In3GaN4 (Pm), -0.75% biaxial strain in the (001) plane | GGA-PBE | maximum first-shell N–neighbour separation r_max: 2.227 Å | perpendicular strain ε_⊥ along the (001) normal: 0.598 %
MgScSe2I (P2/m), on the lattice of MgAlSe2I | GW (G0W0 from PBE) | computed band gap: 2.3 eV